Computed values

MgZr2Ir3(110) slab in P4/mmm, slab thickness = 9.3 Å / rMS-RPBEl / work function Φ 4.17 eV
Ca3Ag2 in P4/mbm, (100) surface, 12.0 Å film / DFT-HSE06 / work function Φ 2.93 eV
ScTe in P4/nmm, (110) surface, 14.1 Å film / BEEF-vdW / work function Φ 3.71 eV
CaPd2InGa, film with its surfaces parallel to the (100) planes, roughly 9 angstroms thick, using the ordered phase's crystallographic axes, outermost gallium atoms replaced by aluminum / DFT-HSE06 / work function Φ 3.81 eV